Calculated properties

SiF3* dissociation to SiF2* + F* on the Ti5Si3(0001) surface exposing both Si and Ti by rev-vdW-DF2 (remark: the program warned about an electronic state) -> Si-F bond length in the transition state (breaking bond) 2.37 Å, abs(ν_imag) at the TS, rigid slab 55 cm^-1, net adsorbate charge at the transition state from Bader analysis -0.80 e, E_ZPE(TS) − E_ZPE(IS) -0.04 eV
SiClF3_ads → SiClF2_ads + F_ads on silicon-terminated Mo5Si3(110) by rev-vdW-DF2 (remark: DFT didn't follow the whole path) -> Si-F bond length in the transition state (breaking bond) 1.72 Å, abs(ν_imag) at the TS, rigid slab 55 cm^-1, net adsorbate charge at the transition state from Bader analysis -0.40 e, E_ZPE(TS) − E_ZPE(IS) -0.03 eV